Within r2SCAN on HSE06 geometries, a Ba<sub>Hf</sub>-Ba<sub>Hf</sub> pair in monoclinic hafnium oxide (space group P2<sub>1</sub>/c) (charge -1, spin 1/2, about C1 symmetry, nucleus: Hf with 7 O at 2.03 to 2.23 Å, 6.57 Å from the atom with the most spin) (remark: this charge is never the stable one; the isotropic part lacks core polarization) is found to have an isotropic hyperfine coupling constant of ¹⁷⁷Hf of 3.78 MHz and a dipolar ¹⁷⁷Hf hyperfine coupling constant T (A∥ = a<sub>iso</sub> + 2T) of 0.28 MHz.